PBEsol run on In3GaP4 in No. 160 (remark: without LO-TO splitting) finished: highest optical phonon frequency at Γ = 357 cm^-1
PBE run on MnFe7 in No. 10 finished: min. Fe–1NN distance = 2.431 Å, distance from iron to the furthest atom in its first coordination sphere = 2.479 Å
r2SCAN+rVV10 run on Ta3WC4 in No. 10 (remark: doubtful: it includes the strain energy of another functional's geometry) finished: E − E(C2/m order, 46% unlike pairs) = 8.327 meV/atom
MACE-MPA-0+D3(BJ) (machine-learned potential) run on GaAl2B2As5 in No. 44, [100] axis strained uniaxially by -1% finished: lowest q = 0 optical phonon frequency ν_opt (minus sign if imaginary) = 63.42 cm^-1
r2SCAN run on Ta5W2C7 in No. 166, at 5 GPa finished: electronic DOS in a window of about ±0.4 eV centered on the Fermi energy = 0.340 states/eV per atom
PBE run on Mn6IrPt in P-6m2 finished: incompressibility = 281 GPa
PBE+D3(BJ) run on Pd3Bi2AlI2 in I-4m2, at 3 GPa finished: lattice parameter along the a axis = 3.691 Å, c-axis length = 27.30 Å, mass per unit volume = 9.092 g/cm³, nearest-neighbor distance averaged over all atoms = 2.802 Å, min. I–1NN distance = 3.079 Å, distance from iodine to the furthest atom in its first coordination sphere = 3.079 Å
HSE06 run on BaPbTi2O6 in I4mm (remark: doubtful: the k-points may have missed a band edge, or a crossing of bands) finished: calculated minimum direct band gap = 3.710 eV
PBE run on Hf2Zr3N5 in R-3m finished: E_form = -1.70 eV/atom
PBE run on VMn2BAs in No. 63 finished: cell volume per atom = 11.9 Å³/atom
PBEsol run on MnFePt2 in No. 119 (remark: not the ground state) finished: E_form = -0.18 eV/atom
r2SCAN run on In3AlP4 in Cm finished: cell volume per atom = 24.3 Å³/atom
PBE run on La2LuAl3O9 in Cmmm, at 5 GPa finished: lattice parameter along the a axis = 5.291 Å, lattice parameter b = 15.84 Å, c-axis length = 3.735 Å, mass per unit volume = 7.189 g/cm³, nearest-neighbor distance averaged over all atoms = 2.011 Å, min. La–1NN distance = 2.609 Å
PBE+D3(BJ) run on Hf4S5Te3 in No. 6 finished: lattice parameter along the a axis = 6.391 Å, lattice parameter b = 3.703 Å, c-axis length = 12.50 Å, mass per unit volume = 7.061 g/cm³, nearest-neighbor distance averaged over all atoms = 2.611 Å, cell angle beta (conventional cell) = 92.42 deg
PET-OMAD-S (machine-learned potential) run on Ti2W5 in No. 69, uniaxial [100] strain of +2%, laterally clamped finished: total energy per atom referenced to zero strain = 6.323 meV/atom, σ (uniaxial, tension positive) = 6.362 GPa
PBE run on Dy4NiCd in No. 216 finished: cell volume per atom = 25.4 Å³/atom